Simulation summary

When B2 MgLa (Pm-3m) (+1% uniaxial strain along [001]) is calculated with LDA, the calculated E_g is 0.00 eV. In the lab, unstrained MgLa (Pm-3m) shows a band gap of 0 eV (a metal, no gap).
When zinc-blende InP (F-43m) is calculated with LDA, the calculated E_g is 0.59 eV. In the lab, it shows a band gap of 1.34 eV (zincblende, 300 K).
When AlB2P2As (No. 119) (+1.5% uniaxial strain along [001], other dimensions held) is calculated with HSE06@PBE, the calculated E_g is 1.21 eV.
We ran PW91 on Mg2Si (Fm-3m) (+3% uniaxial strain along [111]) (remark: doubtful: so small a gap may close between the k-points) and found that its calculated E_g is 0.02 eV. Measurements on unstrained Mg2Si (antifluorite, Fm-3m) find a band gap of 0.77 eV (0 K, indirect).